Simulation summary

When the (20$\bar{1}$) surface plane of NiBi$_2$ [C2/m] (outermost layer a half-occupied layer of Bi, subsurface Bi) is calculated with r²SCAN, the work function Φ is 3.96 eV.
We ran r²SCAN on the (101) surface plane of TiRhSi [Pnma] (outermost layer TiSi, subsurface Ti) and found that its work function Φ is 4.07 eV.
When the (100) surface plane of Ti$_4$CN [P2$_1$/c] (outermost layer Ti, subsurface N) is calculated with r²SCAN, the work function Φ is 3.00 eV.
When the (10-11) surface of MgZn3 [R-3m] (ending in Zn over 2 Zn, Zn and 2 Zn) is calculated with r²SCAN, the work function Φ is 4.45 eV.
When the (101) surface of Pd5TlAs [P4/mmm] (ending in half a plane of Pd over Pd and Pd) is calculated with r²SCAN, the work function Φ is 4.40 eV.
When the (01$\bar{1}$1) surface plane of hexagonal Sb$_2$Te (outermost layer a half-occupied layer of Te, subsurface Sb) is calculated with r2SCAN+rVV10, the work function Φ is 4.42 eV.
When the (10$\bar{1}$1) surface plane of dimolybdenum nitride [P6$_3$/mmc] (outermost layer N, subsurface Mo) is calculated with r²SCAN, the work function Φ is 4.45 eV. Measurements on Mo2N (phase not stated) find a work function of 5.33 eV.
When the (100) surface plane of L12 Cu$_3$Al (outermost layer 2 Cu, subsurface CuAl) is calculated with r²SCAN, the work function Φ is 4.37 eV.